Simulation summary

r²SCAN gives YPd6Ga4 (P-6m2, no. 187) an imaginary part of the dielectric constant due to interband transitions at 0.5 eV of 58, an imaginary part of the dielectric constant due to interband transitions at 0.75 eV of 37, an imaginary part of the dielectric constant due to interband transitions at 1 eV of 44, an imaginary part of the dielectric constant due to interband transitions at 1.25 eV of 28, an imaginary part of the dielectric constant due to interband transitions at 1.5 eV of 20 and an imaginary part of the dielectric constant due to interband transitions at 2 eV of 16.
r²SCAN predicts that CrPt6Sn (P4/mmm, no. 123) has an imaginary part of the dielectric constant due to interband transitions at 3 eV of 16 and an imaginary part of the dielectric constant due to interband transitions at 5 eV of 7.0.
r²SCAN gives Sc2TiPt2In3 (Amm2, no. 38) an imaginary part of the dielectric constant due to interband transitions at 0.5 eV of 42, an imaginary part of the dielectric constant due to interband transitions at 0.75 eV of 36, an imaginary part of the dielectric constant due to interband transitions at 1 eV of 39, an imaginary part of the dielectric constant due to interband transitions at 1.25 eV of 40, an imaginary part of the dielectric constant due to interband transitions at 1.5 eV of 32 and an imaginary part of the dielectric constant due to interband transitions at 2 eV of 25.
r²SCAN gives Mg2Pt3Zn2 (C2/m) an imaginary part of the dielectric constant due to interband transitions at 0.5 eV of 90, an imaginary part of the dielectric constant due to interband transitions at 0.75 eV of 60, an imaginary part of the dielectric constant due to interband transitions at 1 eV of 32, an imaginary part of the dielectric constant due to interband transitions at 1.25 eV of 24, an imaginary part of the dielectric constant due to interband transitions at 1.5 eV of 18 and an imaginary part of the dielectric constant due to interband transitions at 2 eV of 14.
r²SCAN gives Ni6CuZn (P-6m2, no. 187) an imaginary part of the dielectric constant due to interband transitions at 3 eV of 10 and an imaginary part of the dielectric constant due to interband transitions at 5 eV of 8.3.
r²SCAN gives Y4NiAl12 (Im-3m, no. 229) an imaginary part of the dielectric constant due to interband transitions at 3 eV of 18 and an imaginary part of the dielectric constant due to interband transitions at 5 eV of 8.4.
r²SCAN gives Ca2Ir2O7 (Fd-3m) an imaginary part of the dielectric constant due to interband transitions at 3 eV of 0.77 and an imaginary part of the dielectric constant due to interband transitions at 5 eV of 3.8.
r²SCAN+rVV10 predicts that Sn4SbTe2Se (P2/m) has an imaginary part of the dielectric constant due to interband transitions at 0.5 eV of 25, an imaginary part of the dielectric constant due to interband transitions at 0.75 eV of 12, an imaginary part of the dielectric constant due to interband transitions at 1 eV of 21, an imaginary part of the dielectric constant due to interband transitions at 1.25 eV of 56, an imaginary part of the dielectric constant due to interband transitions at 1.5 eV of 66 and an imaginary part of the dielectric constant due to interband transitions at 2 eV of 40.
r²SCAN+rVV10 gives Y2AuTe (Cmcm) an imaginary part of the dielectric constant due to interband transitions at 3 eV of 5.8 and an imaginary part of the dielectric constant due to interband transitions at 5 eV of 8.6.
r²SCAN gives CaPdTe (P63/mmc, no. 194) an imaginary part of the dielectric constant due to interband transitions at 0.5 eV of 3.5, an imaginary part of the dielectric constant due to interband transitions at 0.75 eV of 2.8, an imaginary part of the dielectric constant due to interband transitions at 1 eV of 2.6, an imaginary part of the dielectric constant due to interband transitions at 1.25 eV of 2.9, an imaginary part of the dielectric constant due to interband transitions at 1.5 eV of 3.7 and an imaginary part of the dielectric constant due to interband transitions at 2 eV of 8.2.
r²SCAN gives SrScPd2Al4 (Amm2, no. 38) an imaginary part of the dielectric constant due to interband transitions at 0.5 eV of 83, an imaginary part of the dielectric constant due to interband transitions at 0.75 eV of 40, an imaginary part of the dielectric constant due to interband transitions at 1 eV of 28, an imaginary part of the dielectric constant due to interband transitions at 1.25 eV of 21, an imaginary part of the dielectric constant due to interband transitions at 1.5 eV of 20 and an imaginary part of the dielectric constant due to interband transitions at 2 eV of 18.
r²SCAN gives Sr2MgPt3Si4 (P-4m2, no. 115) an imaginary part of the dielectric constant due to interband transitions at 3 eV of 5.7 and an imaginary part of the dielectric constant due to interband transitions at 5 eV of 7.1.